gaseous Zr(NEtMe)3⁺ (singlet, rearranged, cation of: tris(ethylmethylamido)zirconium) was studied in ωB97X-D3(BJ), where its minimum Zr-N distance equals 1.989 Å.
gaseous Zr(NH2)3(NMe2) (name: triamido(dimethylamido)zirconium) was studied in ωB97X-D3(BJ), where its shortest Zr–N bond length (central atom to ligand) equals 2.027 Å, its longest Zr(center)–N(ligand) distance equals 2.060 Å, its smallest ∠(N–Zr–N) equals 107 degrees and its max. bond angle N-Zr-N equals 113 degrees.
gaseous Zr(NH2)3(NMe2)⁻ (doublet, anion of: triamido(dimethylamido)zirconium) was studied in ωB97X-D3(BJ) (remark: more diffuse functions might bind the anion more; the ion is at best metastable), where its shortest Zr–N bond length (central atom to ligand) equals 2.121 Å, its longest Zr(center)–N(ligand) distance equals 2.130 Å, its smallest ∠(N–Zr–N) equals 88 degrees and its max. bond angle N-Zr-N equals 140 degrees.
Within PBE0-D3(BJ), gaseous Zr(NEtMe)4 is found to have a shortest Zr-N distance, centre to ligand of 2.049 Å, a max. Zr-N bond length (central atom to ligand) of 2.064 Å, a partial charge on the central Zr from IAO population analysis of 1.38 e and a net Bader charge on the Zr center of 2.40 e.
gaseous Zr(NMe2)3(SMe) was studied in PBE0-D3(BJ), where its shortest Zr-N distance, centre to ligand equals 2.022 Å, its max. Zr-N bond length (central atom to ligand) equals 2.033 Å, its interatomic distance between the central zirconium atom and the sulfur atom of the ligand equals 2.493 Å, its partial charge on the central Zr from IAO population analysis equals 1.28 e and its net Bader charge on the Zr center equals 2.31 e.